Relaxed structures from a DFT study of a Ga vacancy near the interface of HfO2 on GaN(0001)

They can include metastable forms and reference structures, such as a clean host or a free molecule. Learned potentials proposed many of the starting structures, and made any amorphous part.

A periodic cell (Ga74H4Hf36N75O73, charge +1, net moment 2 μB), relaxed in r2SCAN:
262
Lattice="11.4785 0 0 -0.4415 11.47 0 0.3635 -0.1144 23.3649" pbc="T T T"
N 6.705 0.415 0.074
N 8.927 2.59 0.074
N 5.767 3.361 0.068
N 2.549 3.968 0.097
N 10.952 4.714 0.141
N 4.887 6.36 0.089
N 1.801 7.013 0.095
N 10.23 7.863 0.089
N 0.963 10.247 0.117
N 0.54 1.568 0.177
N 6.963 8.618 0.169
N 7.987 5.628 0.263
N 9.295 10.913 0.311
N 3.639 0.98 0.361
N 4.081 9.362 0.358
Ga 4.354 4.542 0.697
Ga 0.533 8.418 0.689
Ga 8.801 9.063 0.698
Ga 8.471 0.845 0.784
Ga 10.71 2.9 0.806
Ga 7.532 3.776 0.775
Ga 1.236 5.253 0.763
Ga 9.813 6.099 0.814
Ga 3.506 7.519 0.841
Ga 5.877 10.1 0.782
Ga 2.691 10.656 0.838
Ga 5.368 1.621 0.859
Ga 2.21 2.209 0.88
Ga 6.607 6.836 0.945
Ga -0.381 11.375 0.981
N 8.436 0.749 2.746
N 7.55 3.804 2.748
N 4.419 4.561 2.697
N 1.33 5.31 2.74
N 0.483 8.385 2.698
N 8.843 9.126 2.701
N 5.78 9.96 2.738
N 5.348 1.532 2.792
N 2.236 2.248 2.819
N 10.649 2.99 2.778
N 9.746 6.091 2.766
N 6.638 6.845 2.839
N 3.551 7.611 2.777
N 2.688 10.671 2.787
N 11.065 11.405 2.878
Ga 6.676 0.265 3.411
Ga 3.58 0.99 3.418
Ga 8.875 2.524 3.407
Ga 5.771 3.326 3.388
Ga 2.67 4.049 3.382
Ga 11.054 4.79 3.391
Ga 7.996 5.574 3.427
Ga 4.862 6.314 3.406
Ga 1.762 7.093 3.37
Ga 10.186 7.882 3.365
Ga 7.098 8.652 3.397
Ga 4.021 9.408 3.389
Ga 0.933 10.132 3.429
Ga 9.274 10.899 3.409
Ga 0.474 1.739 3.46
N 5.776 3.298 5.343
N 2.683 4.051 5.341
N 4.881 6.335 5.348
N 10.179 7.871 5.334
N 4.016 9.398 5.336
N 6.671 0.221 5.353
N 3.574 0.981 5.363
N 0.471 1.751 5.401
N 8.871 2.514 5.369
N 11.057 4.808 5.355
N 7.982 5.582 5.378
N 1.784 7.101 5.356
N 7.095 8.639 5.354
N 0.924 10.151 5.373
N 9.296 10.91 5.362
Ga 8.434 0.723 6.008
Ga 5.347 1.5 5.968
Ga 2.247 2.262 5.987
Ga 10.631 3.034 6.03
Ga 7.546 3.791 5.994
Ga 4.445 4.558 5.988
Ga 1.348 5.315 5.965
Ga 9.752 6.093 6.008
Ga 6.644 6.857 6.002
Ga 3.554 7.615 5.952
Ga 0.461 8.367 5.982
Ga 8.86 9.135 6.019
Ga 5.775 9.909 6
Ga 2.691 10.664 5.995
Ga 11.064 11.427 6.002
N 5.36 1.48 7.907
N 2.257 2.252 7.932
N 7.555 3.782 7.944
N 4.464 4.554 7.934
N 1.297 5.097 7.897
N 3.775 7.677 7.873
N 0.281 8.527 7.901
N 5.771 9.907 7.948
N 2.686 10.665 7.945
N 11.505 -0.02 7.955
N 8.44 0.708 7.96
N 10.641 3.038 8.002
N 9.741 6.09 7.976
N 6.643 6.86 7.965
N 8.85 9.144 7.978
Ga 3.601 0.987 8.549
Ga 5.782 3.255 8.546
Ga 6.668 0.21 8.594
Ga 0.505 1.748 8.608
Ga 8.863 2.489 8.586
Ga 2.735 4.016 8.592
Ga 7.966 5.574 8.587
Ga 4.886 6.307 8.641
Ga 7.083 8.649 8.643
Ga 4.01 9.431 8.636
Ga 0.923 10.202 8.608
Ga 9.324 10.915 8.65
Ga 11.032 4.842 8.686
Ga 10.126 7.852 8.69
N 6.672 0.186 10.532
N 3.622 0.984 10.467
N 8.867 2.466 10.549
N 5.779 3.242 10.469
N 2.74 4.02 10.513
N 7.942 5.572 10.529
N 0.901 10.181 10.525
N 0.54 1.75 10.572
N 4.831 6.343 10.588
N 10.133 7.868 10.627
N 7.075 8.665 10.588
N 3.988 9.391 10.572
N 9.35 10.919 10.61
N 11.068 4.835 10.666
Ga 2.348 2.24 11.144
Ga 10.645 3.007 11.087
Ga 7.52 3.765 11.051
Ga 2.673 10.699 11.108
Ga 8.415 0.658 11.172
Ga 5.373 1.476 11.178
Ga 4.499 4.513 11.174
Ga 1.437 5.241 11.212
Ga 6.634 6.881 11.151
N 1.704 7.087 11.169
Ga 0.406 8.443 11.191
Ga 11.547 -0.028 11.284
Ga 9.666 6.1 11.311
Ga 3.508 7.64 11.25
Ga 5.738 9.928 11.284
Ga 8.831 9.151 11.361
O 10.605 2.816 12.94
O 7.519 3.654 12.909
H 8.802 9.245 12.909
O 2.501 11.009 12.884
O 5.38 1.261 12.979
O 2.516 2.327 13.025
O 4.844 4.232 12.984
O 2.111 5.146 13.035
O 6.416 6.887 12.989
O 0.318 0.116 13.142
O 8.317 0.622 13.086
O 9.19 6.208 13.074
O 0.523 8.703 13.076
O 5.654 9.938 13.137
O 3.443 7.928 13.168
Hf 1.572 7.058 13.761
Hf 8.824 2.475 13.911
Hf 0.724 1.954 13.996
Hf 6.519 5.1 14.096
Hf 3.913 0.823 14.176
Hf 5.18 8.029 14.221
Hf 3.424 4.39 14.42
Hf 1.223 10.194 14.355
O 11.457 5.998 14.636
Hf 6.875 11.106 14.605
O 4.764 6.043 14.661
Hf 9.459 6.214 15.002
O 6.848 9.034 14.97
O 8.9 4.133 15.052
O 1.878 0.825 15.18
O 1.519 3.411 15.25
O 3.087 10.463 15.191
O 10.456 1.891 15.391
O 2.429 5.987 15.406
O 7.735 1.71 15.496
O 4.01 2.522 15.477
O 1.442 8.29 15.456
O 5.576 0.383 15.559
O 7.455 6.349 15.577
O 6.03 4.108 15.786
O 11.318 10.199 15.806
O 8.553 10.764 15.876
O 4.316 8.391 16.144
O 9.723 7.965 16.216
Hf 0.725 4.999 16.289
Hf 7.868 8.877 16.638
Hf 10.714 0.212 16.679
Hf 6.02 2.226 16.692
O 10.018 5.282 16.82
Hf 9.39 3.178 16.901
Hf 4.201 10.401 16.86
Hf 2.531 2.24 17.037
Hf 3.001 7.15 17.008
Hf 0.033 8.619 17.131
O 6.25 10.156 17.152
O 2.482 4.412 17.332
O 4.682 5.901 17.34
Hf 6.711 5.472 17.407
O 0.738 6.616 17.541
O 0.847 1.246 17.557
O 7.555 3.45 17.573
O 3.546 0.523 17.714
O 11.417 3.688 17.651
O 6.958 7.512 17.892
O 2.099 8.924 17.865
O 9.814 1.474 18.048
O 4.433 2.828 18.113
O 10.683 10.22 18.197
O 6.129 0.922 18.358
O 8.25 9.59 18.653
Hf 3.865 4.723 18.784
Hf 10.448 5.605 18.84
O 8.46 5.77 18.777
O 4.438 9.899 18.879
O 10.357 7.643 19.134
Hf 11.534 2.289 19.187
O 5.898 4.83 19.24
O 3.142 6.776 19.151
Hf 6.418 10.568 19.153
O 2.133 2.79 19.312
Hf 4.338 1.093 19.612
O 10.065 3.727 19.64
Hf 8.034 7.587 19.639
Hf 2.876 8.981 19.728
Hf 9.68 10.492 19.944
O 11.411 0.595 20.323
O 8.383 0.17 20.426
O 6.483 8.875 20.378
O 2.352 10.772 20.351
O 5.547 2.483 20.693
O 1.327 5.167 20.724
O 5.738 0.035 20.761
O 1.347 7.936 20.809
O 3.899 4.72 20.943
O 9.05 8.773 21.021
Hf 6.164 4.361 21.137
O 10.057 5.905 21.072
O 6.954 6.423 21.134
O 11.186 9.882 21.245
O 2.948 1.513 21.331
O 11.688 2.879 21.294
O 7.938 3.4 21.261
Hf 2.642 6.468 21.34
Hf 10.843 7.841 21.291
O 4 8.077 21.287
Hf 2.152 3.375 21.39
Hf 7.11 1.327 21.485
Hf 1.427 -0.014 21.616
Hf 9.991 3.937 21.661
Hf 5.904 7.912 21.965
H 8.256 5.742 22.634
H 3.948 0.96 22.705
H 9.763 10.809 22.664

A periodic cell (Ga74H4Hf36N75O73, charge +4, net moment 1 μB), relaxed in r2SCAN:
262
Lattice="11.4785 0 0 -0.4415 11.47 0 0.3635 -0.1144 23.3649" pbc="T T T"
N 8.902 2.587 0.029
N 6.721 0.417 0.083
N 0.564 1.609 0.12
N 5.773 3.407 0.052
N 2.551 4.002 0.114
N 10.94 4.728 0.117
N 10.264 7.867 0.088
N 0.989 10.263 0.124
N 4.865 6.407 0.175
N 1.845 7.042 0.225
N 7.013 8.637 0.225
N 4.158 9.345 0.25
N 3.647 0.998 0.31
N 8.001 5.645 0.271
N 9.326 10.928 0.32
Ga 10.685 2.913 0.747
Ga 4.359 4.576 0.705
Ga 0.545 8.449 0.705
Ga 8.835 9.072 0.707
Ga 2.785 10.612 0.737
Ga 8.48 0.843 0.787
Ga 5.383 1.641 0.822
Ga 7.545 3.794 0.757
Ga 1.22 5.26 0.792
Ga 9.821 6.114 0.816
Ga 5.852 10.091 0.837
Ga 2.226 2.218 0.869
Ga 6.64 6.86 0.954
Ga 3.552 7.623 0.955
Ga -0.344 11.405 0.959
N 7.555 3.812 2.746
N 4.421 4.554 2.715
N 0.483 8.402 2.72
N 8.872 9.129 2.73
N 8.451 0.756 2.754
N 5.356 1.535 2.772
N 2.242 2.252 2.811
N 10.645 2.994 2.751
N 1.319 5.296 2.764
N 9.758 6.104 2.787
N 5.825 9.974 2.801
N 2.705 10.681 2.75
N 6.659 6.853 2.865
N 3.557 7.618 2.921
N -0.394 11.418 2.868
Ga 1.719 7.08 3.341
Ga 4.053 9.469 3.347
Ga 6.694 0.282 3.411
Ga 3.588 0.991 3.386
Ga 0.472 1.75 3.435
Ga 8.878 2.53 3.391
Ga 5.782 3.318 3.373
Ga 2.669 4.045 3.377
Ga 11.041 4.78 3.39
Ga 8.008 5.573 3.427
Ga 4.904 6.287 3.379
Ga 10.201 7.894 3.391
Ga 7.126 8.665 3.41
Ga 0.956 10.148 3.411
Ga 9.292 10.907 3.396
N 5.77 3.3 5.345
N 6.665 0.229 5.368
N 3.572 0.984 5.357
N 0.46 1.752 5.391
N 8.854 2.515 5.369
N 2.674 4.046 5.351
N 11.046 4.802 5.37
N 7.979 5.582 5.397
N 4.893 6.32 5.387
N 1.758 7.077 5.376
N 10.209 7.88 5.395
N 7.108 8.635 5.391
N 4.021 9.418 5.363
N 0.922 10.14 5.392
N 9.291 10.908 5.363
Ga 3.545 7.614 5.531
Ga 8.432 0.723 5.996
Ga 5.344 1.505 5.958
Ga 2.233 2.254 5.965
Ga 10.609 3.023 6.009
Ga 7.533 3.788 5.994
Ga 4.43 4.534 5.971
Ga 1.335 5.288 5.978
Ga 9.748 6.097 6.002
Ga 6.656 6.861 6.003
Ga 0.486 8.369 6.029
Ga 8.876 9.141 6.035
Ga 5.791 9.916 5.983
Ga 2.68 10.678 5.971
Ga 11.05 11.429 5.973
N 11.465 -0.025 7.935
N 5.346 1.477 7.914
N 2.221 2.242 7.929
N 4.416 4.53 7.934
N 1.262 5.068 7.932
N 5.752 9.883 7.948
N 2.662 10.658 7.929
N 8.424 0.69 7.959
N 10.587 3.021 7.991
N 7.512 3.783 7.965
N 9.722 6.108 7.985
N 6.605 6.862 7.988
N 8.875 9.127 8.013
N 0.511 8.361 8.067
Ga 3.578 1.008 8.523
Ga 6.674 0.224 8.602
Ga 0.452 1.745 8.586
Ga 8.814 2.471 8.587
Ga 5.758 3.225 8.596
Ga 2.702 3.984 8.615
Ga 10.96 4.808 8.642
Ga 7.977 5.557 8.606
Ga 0.884 10.29 8.614
N 1.693 7.806 8.657
Ga 10.125 7.84 8.741
Ga 7.093 8.656 8.658
Ga 4.057 9.688 8.738
Ga 9.3 10.915 8.678
Ga 5.068 6.075 8.75
N 1.726 7.689 9.89
N 3.613 0.924 10.426
N 6.635 0.176 10.537
N 0.469 1.754 10.543
N 8.775 2.444 10.546
N 5.688 3.27 10.531
N 7.889 5.565 10.546
N 0.862 10.262 10.521
N 2.701 3.947 10.567
N 10.924 4.813 10.65
N 4.772 6.288 10.592
N 7.055 8.678 10.587
N 3.97 9.35 10.586
N 9.311 10.918 10.646
N 10.101 7.832 10.697
Ga 2.302 2.122 11.104
Ga 10.537 2.95 11.081
Ga 7.452 3.75 11.089
Ga 1.244 4.974 11.092
Ga 6.595 6.903 11.13
Ga 0.339 8.526 11.144
Ga 2.647 10.683 11.149
Ga 8.36 0.646 11.237
Ga 5.333 1.465 11.174
Ga 3.429 7.541 11.209
Ga 11.495 0.003 11.328
Ga 5.728 9.929 11.328
Ga 4.412 4.474 11.41
Ga 9.559 6.091 11.419
Ga 8.791 9.161 11.404
O 1.893 6.339 11.996
O 2.495 2.043 12.917
O 10.539 2.788 12.919
O 7.478 3.648 12.937
O 6.427 6.942 12.931
O 2.623 10.896 12.93
O 5.372 1.339 12.965
O 0.683 8.691 12.961
H 8.801 9.212 12.95
O 8.296 0.623 13.148
O 3.508 7.904 13.08
O 0.364 0.086 13.159
O 4.651 4.443 13.229
O 8.991 6.105 13.196
O 5.709 9.978 13.163
Hf 1.645 7.109 13.876
Hf 0.737 2.037 13.978
Hf 8.803 2.466 13.972
Hf 6.856 5.291 14.095
Hf 3.928 0.891 14.155
Hf 5.204 8.13 14.205
Hf 1.233 10.231 14.342
O 0.06 6.024 14.526
O 1.505 3.754 14.601
Hf 6.97 11.04 14.738
O 5.204 6.252 14.877
O 6.932 8.964 14.968
O 8.848 4.174 15.074
Hf 9.617 6.208 15.111
Hf 4.058 4.53 15.217
O 1.853 1.042 15.305
O 2.622 6.04 15.32
O 3.008 10.623 15.297
O 10.439 1.863 15.36
O 1.486 8.373 15.446
O 5.652 0.348 15.554
O 7.82 1.705 15.632
O 4.136 2.416 15.627
O 6.071 4.107 15.716
O 7.657 6.421 15.752
O -0.102 10.229 15.821
O 8.616 10.658 15.94
O 4.289 8.455 16.105
Hf 0.86 4.831 16.151
O 9.813 7.916 16.306
Hf 10.714 0.187 16.676
Hf 7.841 8.682 16.706
Hf 6.083 2.158 16.77
O 10.225 5.157 16.797
Hf 9.421 3.146 16.939
Hf 4.257 10.395 16.871
O 2.645 4.139 16.969
Hf 2.968 7.195 17.021
Hf 2.533 1.993 17.118
O 6.325 10.118 17.11
O 4.556 5.646 17.158
Hf 0.098 8.654 17.193
O 0.174 3.322 17.274
O 0.865 6.546 17.338
Hf 6.667 5.476 17.441
O 7.558 3.518 17.605
O 3.59 0.421 17.85
O 0.929 0.985 17.768
O 2.108 8.923 17.905
O 6.719 7.487 18.003
O 9.831 1.474 18.052
O 4.439 2.728 18.23
O 10.62 10.207 18.175
O 6.206 0.857 18.346
O 8.545 5.993 18.621
Hf 10.505 5.798 18.748
O 8.245 9.444 18.683
Hf 3.742 4.609 18.798
O 4.513 9.823 18.87
O 3.096 6.644 19.006
Hf 11.567 2.276 19.137
O 10.87 7.741 19.106
O 5.803 4.877 19.235
Hf 6.475 10.506 19.154
O 2.031 3.17 19.281
O 10.187 3.852 19.373
Hf 4.431 1.015 19.709
Hf 7.853 7.553 19.801
Hf 2.933 8.916 19.759
Hf 9.723 10.44 19.943
O 11.457 0.573 20.314
O 8.452 0.128 20.404
O 6.498 8.939 20.532
O 2.521 10.702 20.489
O 5.632 2.433 20.726
O 5.846 -0.003 20.778
O 10.019 5.964 20.928
O 9.142 8.655 20.937
O 3.869 4.658 20.954
O 1.282 5.265 20.994
O 1.51 7.954 20.96
O 2.896 1.577 21.137
Hf 6.139 4.35 21.138
O 4.098 7.86 21.074
O 11.593 2.887 21.208
O 7.988 3.457 21.173
O 6.869 6.414 21.223
O 11.23 9.852 21.24
Hf 10.971 7.809 21.284
Hf 2.062 3.413 21.446
Hf 7.216 1.304 21.493
Hf 9.985 4.009 21.524
Hf 1.475 -0.049 21.594
Hf 2.721 6.443 21.554
Hf 5.788 8.024 22.119
H 8.242 5.762 22.645
H 3.984 0.988 22.658
H 9.78 10.834 22.672

A periodic cell (Ga74H4Hf36N75O73, charge +4, net moment 1 μB), relaxed in r2SCAN:
262
Lattice="11.4785 0 0 -0.4415 11.47 0 0.3635 -0.1144 23.3649" pbc="T T T"
N 8.899 2.601 0.048
N 6.714 0.427 0.089
N 0.565 1.633 0.13
N 5.762 3.42 0.069
N 2.549 4.011 0.129
N 10.94 4.739 0.127
N 4.867 6.406 0.143
N 10.258 7.88 0.1
N 0.988 10.278 0.141
N 1.836 7.053 0.206
N 6.997 8.643 0.227
N 4.157 9.362 0.209
N 3.642 1.012 0.318
N 7.988 5.656 0.277
N 9.314 10.946 0.31
Ga 4.353 4.594 0.724
Ga 0.546 8.458 0.691
Ga 8.815 9.09 0.677
Ga 2.798 10.621 0.732
Ga 8.467 0.858 0.795
Ga 5.379 1.653 0.827
Ga 10.681 2.931 0.759
Ga 7.535 3.805 0.765
Ga 1.221 5.274 0.788
Ga 9.81 6.116 0.805
Ga 5.833 10.095 0.84
Ga 2.228 2.234 0.884
Ga 3.557 7.638 0.909
Ga -0.36 11.428 0.942
Ga 6.619 6.867 0.964
N 4.417 4.585 2.735
N 8.842 9.156 2.711
N 8.438 0.771 2.763
N 5.355 1.55 2.778
N 2.244 2.266 2.829
N 10.643 3.021 2.77
N 7.55 3.823 2.753
N 1.322 5.312 2.764
N 9.742 6.101 2.784
N 3.566 7.632 2.838
N 0.48 8.415 2.753
N 5.794 9.98 2.809
N 2.728 10.688 2.751
N 6.636 6.863 2.873
N 11.066 11.45 2.856
Ga 1.788 7.09 3.304
Ga 10.152 7.9 3.302
Ga 0.966 10.209 3.332
Ga 6.679 0.281 3.419
Ga 3.597 1.001 3.39
Ga 0.471 1.777 3.436
Ga 8.873 2.545 3.398
Ga 5.773 3.338 3.375
Ga 2.672 4.064 3.393
Ga 11.052 4.807 3.399
Ga 7.982 5.585 3.428
Ga 4.865 6.335 3.437
Ga 7.097 8.676 3.407
Ga 4.034 9.425 3.404
Ga 9.277 10.925 3.389
N 5.773 3.304 5.341
N 1.768 7.117 5.32
N 6.66 0.224 5.379
N 3.571 0.992 5.362
N 0.462 1.776 5.394
N 8.868 2.529 5.38
N 2.668 4.079 5.38
N 11.075 4.845 5.408
N 7.967 5.593 5.4
N 4.855 6.352 5.407
N 10.147 7.893 5.355
N 7.087 8.644 5.39
N 3.989 9.37 5.395
N 0.915 10.205 5.362
N 9.284 10.924 5.362
Ga 0.446 8.41 5.541
Ga 11.473 -0.005 5.96
Ga 8.419 0.738 6.006
Ga 5.348 1.514 5.963
Ga 2.241 2.275 5.964
Ga 10.623 3.057 6.012
Ga 7.532 3.792 5.992
Ga 4.453 4.553 5.989
Ga 1.366 5.366 5.983
Ga 9.73 6.107 5.986
Ga 6.625 6.866 6.016
Ga 3.502 7.593 5.982
Ga 8.834 9.168 6.013
Ga 5.752 9.909 6.003
Ga 2.699 10.677 5.962
N 11.457 0.003 7.929
N 5.365 1.476 7.912
N 2.242 2.269 7.925
N 4.486 4.521 7.934
N 2.673 10.624 7.92
N 8.423 0.702 7.97
N 10.656 3.117 7.995
N 7.539 3.767 7.957
N 1.522 5.56 8.032
N 9.721 6.122 7.966
N 6.58 6.855 7.999
N 3.281 7.397 8.03
N 8.832 9.162 7.996
N 5.663 9.848 7.967
Ga 3.623 0.997 8.524
Ga 6.638 0.175 8.599
Ga 0.475 1.814 8.591
Ga 8.857 2.493 8.591
Ga 5.773 3.24 8.602
Ga 2.787 4 8.596
Ga 7.902 5.536 8.598
N 2.022 6.86 8.577
Ga 11.04 4.911 8.657
Ga 4.848 6.243 8.688
Ga 6.999 8.652 8.656
Ga 3.911 9.315 8.676
Ga 0.969 10.547 8.663
Ga 9.289 10.935 8.692
Ga 9.762 7.777 8.833
N 1.799 7.021 9.913
N 3.619 0.911 10.422
N 6.661 0.152 10.532
N 0.505 1.72 10.537
N 8.847 2.451 10.545
N 5.724 3.244 10.535
N 2.732 3.962 10.518
N 7.933 5.551 10.536
N 0.9 10.179 10.48
N 11.017 4.841 10.629
N 4.821 6.262 10.622
N 7.09 8.649 10.589
N 3.964 9.278 10.598
N 9.336 10.9 10.647
N 10.139 7.821 10.675
Ga 1.387 5.263 10.874
Ga 0.434 8.432 11.044
Ga 2.33 2.165 11.089
Ga 10.624 2.988 11.079
Ga 7.487 3.732 11.077
Ga 6.611 6.863 11.134
Ga 2.717 10.645 11.136
Ga 8.385 0.654 11.218
Ga 5.358 1.448 11.165
Ga 11.518 -0.029 11.332
Ga 3.502 7.486 11.333
Ga 5.725 9.899 11.304
Ga 4.442 4.474 11.405
Ga 9.611 6.036 11.408
Ga 8.803 9.164 11.427
O 2.171 6.127 12.234
O 2.53 2.062 12.905
O 10.6 2.803 12.917
O 7.52 3.636 12.92
O 0.714 8.614 12.873
O 2.605 10.903 12.905
O 5.407 1.291 12.956
O 6.45 6.924 12.952
H 8.859 9.181 12.968
O 0.383 0.061 13.145
O 8.34 0.625 13.127
O 5.749 9.959 13.143
O 4.746 4.39 13.24
O 9.06 6.116 13.161
O 3.506 7.99 13.174
Hf 1.629 7.075 13.902
Hf 0.788 2.025 13.963
Hf 8.851 2.468 13.953
Hf 3.956 0.857 14.14
Hf 6.79 5.233 14.088
Hf 5.223 8.113 14.23
Hf 1.266 10.204 14.342
O 0.054 5.979 14.554
O 1.592 3.67 14.725
Hf 6.983 11.045 14.694
O 5.144 6.226 14.862
O 6.937 8.981 14.98
O 8.843 4.168 15.061
Hf 9.582 6.206 15.094
Hf 4.019 4.507 15.22
O 1.893 0.957 15.257
O 3.063 10.57 15.261
O 10.476 1.876 15.356
O 2.594 6.019 15.37
O 1.471 8.372 15.456
O 5.678 0.33 15.552
O 7.834 1.715 15.607
O 4.147 2.385 15.614
O 6.043 4.096 15.739
O 7.62 6.401 15.73
O -0.104 10.226 15.8
O 8.611 10.674 15.927
Hf 0.84 4.833 16.179
O 4.307 8.426 16.152
O 9.801 7.921 16.288
Hf 10.712 0.188 16.664
Hf 7.843 8.691 16.715
Hf 6.101 2.143 16.763
O 10.178 5.183 16.791
Hf 9.411 3.145 16.924
Hf 4.283 10.376 16.874
O 2.63 4.111 17.015
Hf 2.568 1.964 17.077
Hf 2.973 7.176 17.052
O 6.332 10.102 17.144
O 4.544 5.631 17.17
Hf 0.087 8.65 17.184
O 11.574 3.394 17.346
O 0.849 6.532 17.372
Hf 6.665 5.467 17.454
O 7.552 3.503 17.604
O 0.92 1.043 17.713
O 3.588 0.392 17.837
O 2.093 8.903 17.92
O 9.827 1.473 18.041
O 6.745 7.478 18.009
O 4.422 2.695 18.233
O 10.643 10.217 18.168
O 6.206 0.851 18.348
O 8.533 5.954 18.632
Hf 10.503 5.77 18.747
O 8.269 9.447 18.686
Hf 3.733 4.581 18.811
O 4.512 9.831 18.883
O 3.088 6.619 19.036
Hf 11.561 2.295 19.144
O 10.804 7.731 19.105
O 5.794 4.852 19.242
Hf 6.487 10.5 19.169
O 2.009 3.187 19.322
O 10.161 3.849 19.428
Hf 4.433 1.001 19.707
Hf 7.897 7.538 19.803
Hf 2.928 8.929 19.764
Hf 9.735 10.443 19.939
O 11.481 0.571 20.292
O 8.463 0.131 20.411
O 6.514 8.92 20.514
O 2.526 10.716 20.49
O 5.621 2.426 20.738
O 5.853 -0.009 20.782
O 9.983 5.979 20.944
O 1.495 7.957 20.938
O 3.853 4.653 20.966
O 1.248 5.267 21.015
O 9.142 8.679 20.965
O 2.892 1.581 21.145
O 4.09 7.872 21.075
O 11.571 2.874 21.231
O 7.97 3.451 21.195
Hf 6.122 4.352 21.154
O 6.88 6.408 21.209
O 11.241 9.856 21.238
Hf 10.962 7.808 21.281
Hf 7.214 1.305 21.495
Hf 2.037 3.408 21.466
Hf 9.966 4.014 21.536
Hf 2.711 6.439 21.524
Hf 1.479 -0.038 21.59
Hf 5.794 8.02 22.099
H 3.976 1.01 22.666
H 8.222 5.772 22.651
H 9.757 10.869 22.661
